Computed values

1. Mg₂HfZrN₄ in P2/m, under biaxial strain of +2.4% in the (010) plane: PBEsol on HSE06 bands with spin–orbit coupling (remark: doubtful) electron mobility at 300 K (mean over directions) 210.3 cm²/(V s), electron mobility at 300 K (in the strained plane, on average) 187.8 cm²/(V s), electron mobility at 300 K (normal to the strained plane) 255.4 cm²/(V s), hole mobility at 300 K (mean over directions) 111.4 cm²/(V s), hole mobility at 300 K (in the strained plane, on average) 58.13 cm²/(V s), hole mobility at 300 K (normal to the strained plane) 218.1 cm²/(V s)
2. SiGe in R-3m, +3% biaxial strain in the (11-20) plane, other dimensions held: DFT-r2SCAN mean distance to the nearest neighbour 2.439 Å, shortest distance from Ge to its first shell of neighbours 2.458 Å, longest distance from Ge to its first shell of neighbours 2.516 Å
3. CsMg₄PAs₂ in P4/mmm, under biaxial strain of -1% in the (100) plane: MACE-MPA-0 (machine-learned potential) volume 26.5 Å³/atom
4. BaSrW₂O₈ in I-4m2: DFT-HSE06 calculated band gap 6.12 eV